gaseous WHCl2, name: dichlorohydridotungsten by ωB97X-D3(BJ) -> Hirshfeld partial charge on tungsten 0.40 e, Hirshfeld partial charge on hydrogen -0.10 e, Hirshfeld charge on each Cl atom -0.15 e, Hirshfeld ρ_s(W) 2.76, Hirshfeld ρ_s(H) 0.02, Hirshfeld spin population per Cl atom 0.11
gaseous WF4Cl2⁻, doublet, anion of: dichlorotetrafluorotungsten by ωB97X-D3(BJ) -> Hirshfeld partial charge on tungsten 0.61 e, least positive Hirshfeld charge at a single F center -0.28 e, Hirshfeld charge of the most positive fluorine atom -0.22 e, Hirshfeld charge on each Cl atom -0.31 e, Hirshfeld ρ_s(W) 0.77, lowest integrated spin density on a single F atom (Hirshfeld partitioning) 0.00
gaseous W(NH2)3⁺, triplet, cation of: triamidotungsten by ωB97X-D3(BJ) (remark: a ground state's spin is unsure) -> Hirshfeld partial charge on tungsten 0.81 e, minimum q_Hirshfeld among the NH₂ ligands 0.04 e, maximum Hirshfeld charge among the amido ligands 0.08 e, Hirshfeld ρ_s(W) 1.85, minimum Hirshfeld-partitioned net spin population of an NH₂ ligand 0.03, max. Hirshfeld spin on one NH2 ligand 0.08
gaseous WOF4⁻, doublet, anion of: tetrafluorooxotungsten by ωB97X-D3(BJ) -> Hirshfeld partial charge on tungsten 0.65 e, Hirshfeld partial charge on oxygen -0.39 e, Hirshfeld charge on each F atom -0.31 e, Hirshfeld ρ_s(W) 0.83, Hirshfeld ρ_s(O) -0.02, Hirshfeld spin population per F atom 0.05